Computed values

Calculations on NbWRhAl (P4mm) with GGA-PBEsol (remark: without LO-TO splitting) yield a maximum zone-center phonon frequency (no LO-TO splitting) of 334 1/cm. Calculations on hexagonal niobium diboride (under biaxial strain of -1% in the (11-20) plane) with GGA-PBEsol (remark: without LO-TO splitting) yield a maximum zone-center phonon frequency (no LO-TO splitting) of 834 1/cm.